rorisite (CaFCl) in P4/nmm, at 10 GPa; DFT (LDA); mean electronic relative permittivity: 3.356; long-wavelength refractive index (mean over directions): 1.832; birefringence (extraordinary less ordinary index): -0.035; vs measured: CaFCl (rorisite, P4/nmm) at ambient pressure: refractive index 1.668 (at 589 nm, in the basal plane)
ordered AlAs₀.₇₅Sb₀.₂₅ in #38, at the lattice parameters of Ga₄As₃Sb; HSEsol; theoretical smallest direct gap: 1.433 eV
VTi₃Si₂Ge₂ in #47; DFT (PBE) (remark: doubtful: the average over energy may be far from the value at the Fermi level itself, and can even change the other way); density of states within about 0.2 eV of the Fermi level: 0.679 states/eV per atom
ReW in #65, ε_biax = -1% in the (100) plane; DFT (PBEsol); lattice constant a: 3.151 Å; lattice constant b: 4.391 Å; lattice constant c: 4.351 Å; density: 20.41 g/cm³; mean distance to the nearest neighbour: 2.686 Å; shortest distance from W to its first shell of neighbours: 2.686 Å